Simulation summary

We ran r2SCAN on the (101) surface of Rh2FeSb (space group I4/mmm) (ending in Sb over Rh and, on the other side, ending in Rh over Fe) and found that its mean surface energy is 1.55 J/m² and its mean tensile surface stress averaged over directions is 3.1 N/m.
When Cr1 La2 S6 Sc1 (010) (space group P2_1/c, no. 14) (S termination above S and La) is calculated with r2SCAN, the theoretical gap at face is 1.11 eV.
We ran r2SCAN on Al1 Ru6 Si5 (011) (space group Immm, no. 71) (half a plane of Al termination above Ru) and found that its work function is 4.3 eV.
We ran HSE06 on the (20-1) surface of Ba2InIrO6 (space group C2/m) (ending in Ba over O, from the bulk band edges) and found that its ionization potential is 4.0 eV.
When S_{i} in chalcopyrite AgGaS2 is calculated with DD-RSH-CAM, the zero phonon line (electron capture at charge +1) is 2.14 eV, the relaxation energy (electron capture at charge +1) is 0.39 eV, the mean phonon energy (electron capture at charge +1) is 44 meV, the lower bound on the Huang Rhys factor (electron capture at charge +1) is 8.8, the classical barrier to nonradiative capture (electron capture at charge +1) is 1.99 eV and the emission peak if radiative (electron capture at charge +1) is 1.75 eV.
When Ta_{Ti} in Ba1 O3 Ti1 (space group C222_1, no. 20) (4a site, fractional coordinates 0.03, 0, 0, growth limit where the defect forms most readily) is calculated with r2SCAN with HSE06 band edges (remark: further charges may be stable), the formation energy with Fermi level in mid gap is -1.33 eV.
We ran r2SCAN on B20 RuGe (111) (Ge termination above Ru, from the bulk band edges) and found that its ionization potential is 4.6 eV.
We ran r2SCAN on Ca2 Ni1 O6 Ru1 (20-1) (space group C2/m, no. 12) (half a plane of O termination above half a plane of Ru, half a plane of O and Ca) and found that its filled surface states above valence top is 0.11 eV and its tensile surface stress averaged over directions is -1.1 N/m.
When Ga_{i} in CuAu-I ordered In0.5Ga0.5As is calculated with r2SCAN+rVV10 with HSE06 band edges (remark: further charges may be stable), the unpaired electrons (charge +2) is 1 and the unpaired electrons (charge +1) is 0.00.
We ran HSE06 on Hf on Zr's site next to a vacancy of Zr in monoclinic ZrO2 (space group P21/c) (remark: Hf_Zr–v_Zr can rearrange into a lower defect) and found that its metastable transition level above valence band (-2/-3) is 2.24 eV, its metastable transition level below conduction band (-2/-3) is 2.96 eV, its metastable transition level above valence band (-3/-4) is 1.66 eV and its metastable transition level below conduction band (-3/-4) is 3.55 eV.
When interstitial Se in ScPSe3S (space group P-1) (in the growth that favours it most) is calculated with r2SCAN+rVV10 with HSE06 band edges (remark: further charges may be stable), the formation energy with Fermi level at valence band top (charge +2) is 0.03 eV, the formation energy with Fermi level at valence band top (charge +1) is 0.56 eV and the formation energy with Fermi level at valence band top (charge 0) is 1.30 eV.
When Sb_{Se} in Bi1 Se2 (space group C2/m, no. 12) (4i, frac. coords. 0.42 0 0.04, growth conditions minimizing the defect's E_form) is calculated with r2SCAN+rVV10 with HSE06 band edges (remark: further charges may be stable), the formation energy with Fermi level in mid gap is 1.18 eV.
We ran HSE06 on Ba2 Bi1 In1 S5 (100) (space group Cmc2_1, no. 36) (Ba2 Bi1 In1 S5 termination above Ba2 Bi1 In1 S5, from the bulk band edges) and found that its ionization potential is 5.3 eV.
We ran r2SCAN with HSE06 band edges on F_{O} in In1 O6 Rh1 Sr3 (space group R-3c, no. 167) (in the growth environment that most promotes this defect) (remark: further charges may be stable) and found that its formation energy with Fermi level at valence band top (charge +1) is -0.15 eV, its formation energy with Fermi level at valence band top (charge 0) is 2.14 eV and its formation energy with Fermi level at valence band top (charge -1) is 4.87 eV.
When As2 Mn3 O8 (011) (space group P2_1/c, no. 14) (half a plane of O termination above Mn, half a plane of O and As, from the bulk band edges) is calculated with HSE06, the electron affinity is 3.9 eV.
We ran HSE06 on Hf1 O4 V1 (010) (space group C2/m, no. 12) (Hf1 O4 V1 termination above Hf1 O4 V1, from the bulk band edges) and found that its ionization potential is 6.7 eV.